Simulation summary

1. O6Pb2SnZr (No. 38), -1.5% biaxial strain in the (100) plane: PET-OMAD-S (machine-learned potential) energy relative to the unstrained cell 5.807 meV/atom, mean in-plane stress, positive in tension -4.581 GPa
2. CK4SeZn (No. 160), -2% biaxial strain in the (0001) plane: DFT (PBE) energy relative to the unstrained cell 3.087 meV/atom, mean in-plane stress, positive in tension -0.804 GPa